Computed values

a-Ga-Zn-O (cation ratio Ga:Zn = 1:2), Zn atom (bonded to 3 O; to 4 O without the defect; 3.75 Å from the defect) at an O vacancy holding two H (charge 0; as two H on metals; the missing O was bonded to 1 Ga and 3 Zn; nearest metals Zn at 2.0 Å, Ga at 2.2 Å, Zn at 2.3 Å, Zn at 2.3 Å and Ga at 3.3 Å) | r2SCAN meta-GGA (remark: such values missed their lab check; a learned potential made the glass) | ⁶⁷Zn quadrupolar coupling constant C_Q 55.0 MHz | η_Q 0.54
a-In-Zn-O (cation ratio In:Zn = 1:3), Zn atom (bonded to 4 O at 1.85 to 2.21 Å), sample 6, generated by quenching, no defect introduced | r2SCAN meta-GGA (remark: such values missed their lab check; a learned potential made the glass) | ⁶⁷Zn quadrupolar coupling constant C_Q -37.6 MHz | η_Q 0.47
a-Ga-Zn-O (cation ratio Ga:Zn = 1:5), Zn atom (bonded to 4 O at 1.96 to 2.09 Å), sample 7, generated by quenching, no defect introduced | HSE06 on r2SCAN geometries (remark: such values missed their lab check; a learned potential made the glass) | ⁶⁷Zn quadrupolar coupling constant C_Q 18.7 MHz
amorphous Ga-Zn oxide (Ga:Zn = 2:1), Zn atom (bonded to 4 O; 3.45 Å from the defect) at interstitial H (charge +1; as a hydroxyl; nearest metals Ga at 2.3 Å, Zn at 2.5 Å, Zn at 2.5 Å, Ga at 2.9 Å and Ga at 3.1 Å) | HSE06 on r2SCAN geometries (remark: such values missed their lab check; a learned potential made the glass) | ⁶⁷Zn quadrupolar coupling constant C_Q 5.7 MHz
a-In–Ga–Zn–O with cation ratio In:Ga:Zn = 1:4:1, Zn atom (bonded to 4 O; 3.65 Å from the defect) at an O vacancy (charge 0; the missing O was bonded to 3 Ga; nearest metals Ga at 2.2 Å, Ga at 2.3 Å, Ga at 2.3 Å, Zn at 2.8 Å and Ga at 3.1 Å) | r2SCAN meta-GGA (remark: such values missed their lab check; a learned potential made the glass; includes a lasting rearrangement of the glass) | ⁶⁷Zn quadrupolar coupling constant C_Q -28.3 MHz | η_Q 0.51
a-In-Zn-O (cation ratio In:Zn = 1:2), Zn atom (bonded to 4 O; 3.57 Å from the defect) at an O vacancy with two H 4.3 Å away (charge 0; as two H on metals; the missing O was bonded to 4 In; the metals nearest to the vacant site are In at 2.2 Å, In at 2.7 Å, In at 2.7 Å, In at 2.9 Å and Zn at 3.0 Å) | HSE06 on r2SCAN geometries (remark: such values missed their lab check; a learned potential made the glass; includes a lasting rearrangement of the glass) | ⁶⁷Zn quadrupolar coupling constant C_Q 29.3 MHz
a-In-Zn-O (cation ratio In:Zn = 1:5), Zn atom (bonded to 4 O; 3.45 Å from the defect) at an O vacancy holding one H (charge +1; as H on metal; the missing O was bonded to 1 In and 3 Zn; nearest metals Zn at 2.0 Å, Zn at 2.2 Å, In at 2.6 Å, Zn at 2.7 Å and Zn at 3.2 Å) | HSE06 on r2SCAN geometries (remark: such values missed their lab check; a learned potential made the glass) | ⁶⁷Zn quadrupolar coupling constant C_Q 11.3 MHz
a-Ga-Zn-O (cation ratio Ga:Zn = 1:1), Zn atom (with a share of the trapped electrons; neighbours O at 1.88, 2.09 and 2.23 Å; nearest metal Ga at 2.34 Å; 1.87 Å from the defect) at an O vacancy (charge 0; the missing O was bonded to 2 Ga and 1 Zn; nearest metals Ga at 1.4 Å, Zn at 1.9 Å, Ga at 2.0 Å, Ga at 3.3 Å and Ga at 3.4 Å) | HSE06 on r2SCAN geometries (remark: such values missed their lab check; a learned potential made the glass) | ⁶⁷Zn quadrupolar coupling constant C_Q -35.0 MHz | η_Q 0.62